compound, system, theory, remark, result
amorphous SiO2 slab carrying 4.1 F atoms per nm² of surface, "etch step (*O)SiF3 + FNO(g) → *ONO + SiF4(g) (FNO breaking the last Si-O back bond; once the site has reacted with 2 HF), initial d(Si-F) = 1.56, 1.57, 1.57 Å and d(Si-O) = 1.60 Å at the reacting Si, 1.60 Å bond broken, cell area 1.45 nm²", r2SCAN+rVV10, "not checked against measurements; one patch of a glass that a learned potential made; one site of one small amorphous model; the surface is metastable, as it has a lower form", energy of adsorption before reaction (negative = favourable) -0.40 eV; overall reaction energy (isolated reactants to isolated products) 0.21 eV; reaction energy from separated reactants to separated products at the most favorable site found -0.01 eV; energy of the adsorbed products relative to the separated reactants -0.02 eV
dimerized silicon (100)-(2×1) with one Si–H bond per dimer atom, "reaction Si-H* + Al(iBu)3 → Si-Al(iBu)2* + isobutane (ligand exchange on a hydrogen-ended surface), 1.18 nm² surface cell", rev-vdW-DF2//r2SCAN+rVV10, not checked against measurements, "pre-reaction adsorption energy (negative = energetically favorable) -0.86 eV; overall reaction energy ΔE (isolated reactants → isolated products) -1.04 eV; ΔE (separated reactants → adsorbed products, before desorption) -1.33 eV; energy change on desorption of the product molecule (adsorbed → gas) 0.29 eV"
"hydroxylated rutile SnO2(110), with 4.7 terminal OH and 4.7 bridging OH per nm²", "reaction O-SnI3* + H2O → O-SnI2(OH)* + HI (co-reactant's ligand exchange; following O-H* + SnI4 → O-SnI3* + HI; the grafted Sn is bonded to one O and one OH of the surface), 1.29 nm² surface cell", RPBE//r2SCAN+rVV10, not checked against measurements; sensitive to the slab's thickness, "pre-reaction adsorption energy (negative = energetically favorable) -0.14 eV; overall reaction energy ΔE (isolated reactants → isolated products) 0.69 eV; reaction energy from separated reactants to separated products at the most favorable site found 0.52 eV; ΔE (separated reactants → adsorbed products, before desorption) 0.77 eV; energy change on desorption of the product molecule (adsorbed → gas) -0.08 eV"
Ge(110) surface covered with adsorbed hydrogen, "reaction SiH3CH3(g) + H* → SiH2CH3* + H2(g) (exchange with a surface group; the two bonds swap partners) at a surface Ge atom, surface cell area 1.36 nm²", HSE06-D3(BJ)//r2SCAN+rVV10, not checked against measurements, "ΔE_ads before reaction (negative if bound) -0.28 eV; reaction energy ΔE, separated reactants → separated products -0.40 eV; reaction energy ΔE, separated reactants → adsorbed products (before desorption) -0.45 eV; energy needed to release the adsorbed product into the gas phase 0.05 eV"
"hydroxylated Al2O3(0001) of the α phase, with 15.3 bridging OH groups per nm²", "reaction O-WF5* + H2O → O-WF4(OH)* + HF (co-reactant's ligand exchange; following O-H* + WF6 → O-WF5* + HF; the grafted W is bonded to one O of the surface), 1.37 nm² surface cell", RPBE//r2SCAN+rVV10, not checked against measurements, pre-reaction adsorption energy (negative = energetically favorable) -0.28 eV; reaction energy from separated reactants to separated products at the most favorable site found 0.20 eV
MgO(100) surface without adsorbates, "reaction H2 → H* + H* (dissociative adsorption), surface cell area 1.41 nm²", ωB97M-V//r2SCAN+rVV10, not checked against measurements, ΔE_ads before reaction (negative if bound) -0.09 eV
β-Si3N4(0001) surface terminated with 6.0 F and 6.0 NH per nm², "ligand transfer F* + Hacac → acac* + HF, which hands acac to a top Si atom (originally bonded to 3 N and 1 F), surface unit cell of 1.50 nm²", r2SCAN+rVV10, not checked against measurements, "adsorption energy of the reactant in the initial state, negative when bound -0.56 eV; overall reaction energy, separated reactants to separated products 0.61 eV; reaction energy before product desorption, relative to the separated reactants 0.30 eV; energy of the desorbed gaseous product relative to its adsorbed state 0.31 eV"
m-ZrO2(-111) fluorinated to 18.0 F per nm², "ligand transfer F* + TiCl4 → Cl* + TiFCl3, which hands Cl to a top Zr atom (originally bonded to 5 F and 3 O; already with 1 Cl in place of as many F), surface unit cell of 1.33 nm²", rev-vdW-DF2//r2SCAN+rVV10, "not checked against measurements; the starting surface has a lower form; the surface is metastable, as it has a lower form", "adsorption energy of the reactant in the initial state, negative when bound -0.38 eV; reaction energy before product desorption, relative to the separated reactants 0.03 eV"
Si0.5Ge0.5(100)-(2×1) with its dimer atoms each bearing one Cl, "etch step (*Ge)(*Si)(*SiCl)GeCl + Cl(g) → (*Ge)(*SiCl)GeCl2 + *Si• (Cl• breaking the Ge-Si back bond, from the Ge side), at a site where one Ge atom starts bonded to Cl at 2.16, Si at 2.41, Si at 2.47, Ge at 2.44 Å, 1.22 nm² cell", RPBE//r2SCAN+rVV10, not checked against measurements; one random arrangement of the alloy; without the halogen atom's spin-orbit coupling, "adsorption energy of the reactant in the initial state, negative when bound -0.12 eV"
"OH-covered bixbyite Y2O3(111), bridging OH site density 3.1 per nm²", "reaction O-H* + SiH3(NiPr2) → O-SiH3* + HNiPr2 (first ligand exchange), surface cell area 1.94 nm²", ωB97M-V//r2SCAN+rVV10, not checked against measurements, "ΔE_ads before reaction (negative if bound) -1.36 eV; reaction energy ΔE, separated reactants → separated products -0.07 eV; reaction energy at the most stable site found, from separated reactants to separated products -0.97 eV; reaction energy ΔE, separated reactants → adsorbed products (before desorption) -0.94 eV; energy needed to release the adsorbed product into the gas phase 0.86 eV"
otherwise uncovered (10-10) surface of AlN, "reaction H2O(g) + H* → OH* + H2(g) (exchange with a surface group; the molecule's H atom bonds to the surface group's H atom, and the rest of the molecule stays on the surface) at a surface Al atom, surface cell area 1.23 nm²", ωB97M-V//r2SCAN+rVV10, not checked against measurements, "ΔE_ads before reaction (negative if bound) -1.51 eV; reaction energy ΔE, separated reactants → separated products -1.14 eV; reaction energy ΔE, separated reactants → adsorbed products (before desorption) -1.39 eV; energy needed to release the adsorbed product into the gas phase 0.25 eV"
bare silver (111) facet, "etch step CF4(g) → CF3 (on 1 Ag) + F (on 3 Ag) (CF4 breaking its C-F bond), surface unit cell of 1.15 nm²", RPBE//r2SCAN+rVV10, not checked against measurements, "adsorption energy of the reactant in the initial state, negative when bound 0.15 eV; ΔE from the separated reactants to the product 1.35 eV"
"hydroxylated monoclinic HfO2 (-111) with terminal OH, bridging OH and H2O densities of 2.3, 2.3 and 2.3 nm⁻² respectively", "reaction O-H* + ZrCp(NMe2)3 → O-Zr(C5H5)(NMe2)2* + HNMe2 (first ligand exchange), surface cell area 1.31 nm²", HSE06-D3(BJ)//r2SCAN+rVV10, not checked against measurements, "ΔE_ads before reaction (negative if bound) -1.25 eV; reaction energy ΔE, separated reactants → separated products -1.84 eV; reaction energy ΔE, separated reactants → adsorbed products (before desorption) -1.42 eV"
"(10-10) surface of fluorinated wurtzite-type ZnO, 11.9 F atoms/nm²", "ligand transfer F* + BI3 → I* + BFI2, which hands I to a top Zn atom (originally bonded to 4 F and 1 O), surface unit cell of 1.34 nm²", r2SCAN+rVV10, "not checked against measurements; the surface is metastable, as it has a lower form", "adsorption energy of the reactant in the initial state, negative when bound -1.51 eV; reaction energy before product desorption, relative to the separated reactants -1.64 eV; reaction energy from the separated reactants to the separated products, in the surface's lowest form found -1.67 eV"
TiN(100) surface without adsorbates, "reaction Zr(NMe2)4 → Zr(NMe2)3* + NMe2* (dissociative adsorption), surface cell area 1.16 nm²", r2SCAN+rVV10, not checked against measurements; its electronic state is in doubt, "ΔE_ads before reaction (negative if bound) -3.19 eV; ΔE_rxn from the separated reactants to the product -2.65 eV; reaction energy for the lowest-energy site found, from separated reactants to product -2.71 eV"
(110)-oriented RuO2 with a clean surface, "etch step NF3(g) → F (on 1 Ru) + NF2 (on 1 Ru) (NF3 breaking its N-F bond), surface unit cell of 1.18 nm²", rev-vdW-DF2//r2SCAN+rVV10, not checked against measurements; its electronic state is in doubt; r2SCAN+rVV10's magnetism here may be an artefact, "adsorption energy of the reactant in the initial state, negative when bound -0.70 eV; ΔE from the separated reactants to the product -2.59 eV"